Computed values

- AgMnTe2 (space group I-42d, tetragonal): DFT (r2SCAN) density 5.63 g/cm^3, energy relative to competing phases 64 meV/atom, E_coh 2.93 eV atom⁻¹, density of states at the Fermi level 0.43 per eV per atom
- Zr3N2Se2Br2 (space group R-3m, rhombohedral): r2SCAN+rVV10 density 5.45 g/cm^3, energy relative to competing phases 11 meV/atom, E_coh 5.80 eV atom⁻¹
- bowieite (rhodium sesquisulfide): r2SCAN+rVV10 density 6.43 g/cm^3, E_coh 4.82 eV atom⁻¹ [measured: density 6.4 g/cm³ (orthorhombic), cohesive energy 4.61 eV per atom]
- Cs3GaCl6 (space group F-43m): DFT (r2SCAN) density 3.24 g/cm^3, energy relative to competing phases 29 meV/atom, E_coh 3.21 eV atom⁻¹